First-principles data

AlB2-type niobium diboride, (10-11) top surface, current in that plane and perpendicular to [-12-10], single crystal with fully diffuse surfaces | r2SCAN + a Boltzmann size-effect model (remark: not checked against measurements; its bulk resistivity comes from a calculation that missed its lab check) | resistivity at 295 K for a film thickness of 5 nm 15.1 μΩ cm | resistivity at 295 K for a film thickness of 10 nm 12.4 μΩ cm | resistivity at 295 K for a film thickness of 20 nm 11.0 μΩ cm
reaction of Si(CH₃)₃(OSi(OH)₃) with CH₃COOH in water to give Si(CH₃)₃(OC(O)(CH₃)) and Si(OH)₄, undissociated molecules at 1 mol/L in pure water, no explicit solvent | LC-ωPBE-D3(BJ)/SMD//B3LYP-D4 (remark: checked against only a few measurements) | Δ_rG(25 °C) 19.0 kJ/mol